Calculations on Sb on N's site in wurtzite GaN (P63mc) (in its lowest form at each charge) with DFT-HSE06 (remark: not checked against measurements) yield a lowest eigenvalue of the elastic dipole tensor in charge state +1, with the Fermi level at the VBM (positive for lattice expansion) of 25.2 eV, a median eigenvalue of Pij for q = +1 and EF = Ev (positive = lattice expansion) of 31.0 eV and a most positive principal value of the elastic dipole tensor for charge state +1, Fermi level pinned at the VBM (positive for an expansive defect) of 31.5 eV.
With DFT-r2SCAN, we obtain for K at an interstitial site in monoclinic HfO2 (P21/c) (in the lowest form on its migration path) (remark: a rival form or path lies close; not checked against measurements) a lowest eigenvalue of the elastic dipole tensor in charge state +1, with the Fermi level at the VBM (positive for lattice expansion) of 10.6 eV, a median eigenvalue of Pij for q = +1 and EF = Ev (positive = lattice expansion) of 21.5 eV and a most positive principal value of the elastic dipole tensor for charge state +1, Fermi level pinned at the VBM (positive for an expansive defect) of 22.1 eV.
Calculations on an As substitutional next to the Si self-interstitial in Si (in its lowest form at each charge) with DFT-r2SCAN yield a lowest eigenvalue of the elastic dipole tensor in charge state +1, with the Fermi level at the VBM (positive for lattice expansion) of 5.4 eV, a median eigenvalue of Pij for q = +1 and EF = Ev (positive = lattice expansion) of 7.9 eV and a most positive principal value of the elastic dipole tensor for charge state +1, Fermi level pinned at the VBM (positive for an expansive defect) of 17.9 eV.
With DFT-HSE06, we obtain for a substitutional Si impurity at the Ga site next to the O self-interstitial in monoclinic Ga2O3 (in its lowest form at each charge) (remark: not checked against measurements) a lowest eigenvalue of the elastic dipole tensor in charge state -1, with the Fermi level at the VBM (positive for lattice expansion) of 3.7 eV, a median eigenvalue of Pij for q = -1 and EF = Ev (positive = lattice expansion) of 8.6 eV and a most positive principal value of the elastic dipole tensor for charge state -1, Fermi level pinned at the VBM (positive for an expansive defect) of 9.6 eV.
Calculations on a substitutional O impurity at the N site next to O at an interstitial site in beta-Si3N4 (in its lowest form at each charge) with DFT-r2SCAN (remark: not checked against measurements) yield a lowest eigenvalue of the elastic dipole tensor in charge state -1, with the Fermi level at the VBM (positive for lattice expansion) of -2.6 eV, a median eigenvalue of Pij for q = -1 and EF = Ev (positive = lattice expansion) of -0.8 eV and a most positive principal value of the elastic dipole tensor for charge state -1, Fermi level pinned at the VBM (positive for an expansive defect) of 12.3 eV.
Calculations on a substitutional Sb impurity at the Zr site in baddeleyite (ZrO2) (in its lowest form at each charge) with DFT-HSE06 (remark: not checked against measurements) yield a lowest eigenvalue of the elastic dipole tensor in charge state +1, with the Fermi level at the VBM (positive for lattice expansion) of -8.5 eV, a median eigenvalue of Pij for q = +1 and EF = Ev (positive = lattice expansion) of -0.9 eV and a most positive principal value of the elastic dipole tensor for charge state +1, Fermi level pinned at the VBM (positive for an expansive defect) of 7.2 eV.
Calculations on a C antisite on the Si site next to a substitutional O impurity at the C site in 4H-SiC (in its lowest form at each charge) with DFT-r2SCAN (remark: not checked against measurements) yield a lowest eigenvalue of the elastic dipole tensor in charge state +2, with the Fermi level at the VBM (positive for lattice expansion) of -25.5 eV, a median eigenvalue of Pij for q = +2 and EF = Ev (positive = lattice expansion) of -15.0 eV and a most positive principal value of the elastic dipole tensor for charge state +2, Fermi level pinned at the VBM (positive for an expansive defect) of 4.9 eV.
With DFT-r2SCAN, we obtain for Pt at an interstitial site in α-quartz SiO2 (P3221) (in its lowest form at each charge) (remark: not checked against measurements) a lowest eigenvalue of the elastic dipole tensor in charge state +2, with the Fermi level at the VBM (positive for lattice expansion) of -4.2 eV, a median eigenvalue of Pij for q = +2 and EF = Ev (positive = lattice expansion) of 5.5 eV and a most positive principal value of the elastic dipole tensor for charge state +2, Fermi level pinned at the VBM (positive for an expansive defect) of 7.6 eV.
With DFT-r2SCAN, we obtain for B at an interstitial site in ZrHfO4 (Pc) (an ordered alloy, in the lowest form on its migration path) (remark: a rival form or path lies close; not checked against measurements) a lowest eigenvalue of the elastic dipole tensor in charge state -1, with the Fermi level at the VBM (positive for lattice expansion) of -1.2 eV, a median eigenvalue of Pij for q = -1 and EF = Ev (positive = lattice expansion) of 10.7 eV and a most positive principal value of the elastic dipole tensor for charge state -1, Fermi level pinned at the VBM (positive for an expansive defect) of 19.3 eV.
With DD-r2SCAN, we obtain for a substitutional Bi impurity at the In site in bixbyite In2O3 (in its lowest form at each charge) (remark: not checked against measurements) a lowest eigenvalue of the elastic dipole tensor in charge state +2, with the Fermi level at the VBM (positive for lattice expansion) of 3.4 eV, a median eigenvalue of Pij for q = +2 and EF = Ev (positive = lattice expansion) of 3.4 eV and a most positive principal value of the elastic dipole tensor for charge state +2, Fermi level pinned at the VBM (positive for an expansive defect) of 6.7 eV.
With DD-r2SCAN, we obtain for a substitutional Ge impurity at the Al site next to a substitutional O impurity at the N site in AlN (in its lowest form at each charge) (remark: the pair may not be bound; not checked against measurements) a lowest eigenvalue of the elastic dipole tensor in charge state +2, with the Fermi level at the VBM (positive for lattice expansion) of -6.2 eV, a median eigenvalue of Pij for q = +2 and EF = Ev (positive = lattice expansion) of -6.2 eV and a most positive principal value of the elastic dipole tensor for charge state +2, Fermi level pinned at the VBM (positive for an expansive defect) of 12.7 eV.
Calculations on P on Al's site in alpha-Al2O3 (R-3c) (in its lowest form at each charge) with DFT-HSE06 (remark: the supercell may bias an open shell's anisotropy; not checked against measurements) yield a lowest eigenvalue of the elastic dipole tensor in charge state -1, with the Fermi level at the VBM (positive for lattice expansion) of 8.2 eV, a median eigenvalue of Pij for q = -1 and EF = Ev (positive = lattice expansion) of 21.3 eV and a most positive principal value of the elastic dipole tensor for charge state -1, Fermi level pinned at the VBM (positive for an expansive defect) of 21.3 eV.
With DFT-r2SCAN, we obtain for a substitutional Hf impurity at the Ge site in rutile GeO2 (in its lowest form at each charge) (remark: not checked against measurements) a lowest principal value of the force dipole tensor at defect charge q = 0 (positive when it dilates the crystal) of 10.5 eV, an intermediate eigenvalue of the elastic dipole tensor in charge state 0 (positive for lattice expansion) of 17.7 eV and a largest principal value of the elastic dipole tensor in charge state 0 (positive for lattice expansion) of 21.2 eV.
Calculations on a substitutional Ir impurity at the Al site in L12 ScAl3 with DFT-PBEsol (remark: not checked against measurements) yield a lowest eigenvalue of the elastic dipole tensor (positive for lattice expansion) of -4.0 eV, a median of the three elastic dipole tensor eigenvalues (positive when the crystal tends to expand) of -1.3 eV and a maximum eigenvalue of the elastic dipole tensor Pij (positive = expansive) of -1.3 eV.
With DFT-HSE06, we obtain for Bi on Zn's site in wurtzite ZnO (P63mc) (in its lowest form at each charge) (remark: not checked against measurements) a lowest eigenvalue of the elastic dipole tensor in charge state +1, with the Fermi level at the VBM (positive for lattice expansion) of 12.4 eV, a median eigenvalue of Pij for q = +1 and EF = Ev (positive = lattice expansion) of 13.9 eV and a most positive principal value of the elastic dipole tensor for charge state +1, Fermi level pinned at the VBM (positive for an expansive defect) of 13.9 eV.
Calculations on H at an interstitial site next to H at an interstitial site in hexagonal La2O3 (in its lowest form at each charge) with DFT-r2SCAN (remark: the pair may not be bound; not checked against measurements) yield a lowest eigenvalue of the elastic dipole tensor in charge state -2, with the Fermi level at the VBM (positive for lattice expansion) of 0.6 eV, a median eigenvalue of Pij for q = -2 and EF = Ev (positive = lattice expansion) of 10.9 eV and a most positive principal value of the elastic dipole tensor for charge state -2, Fermi level pinned at the VBM (positive for an expansive defect) of 12.3 eV.